DFT results

When interstitial O at the asymmetric 52.2° grain boundary (3 -4 0)/(2 -11 10) (Σ75) in CsCl-type NiAl (site ranked 2 of 141 from the most stable by a learned potential, 0.81 solute atoms per nm²) is calculated with GGA-PBEsol (remark: not checked against measurements; counted from an added atom in the bulk, though it's lower there on a host's site; may depend on the cell's size), the segregation energy from an interstitial site in bulk NiAl (negative if bound) is -1.79 eV.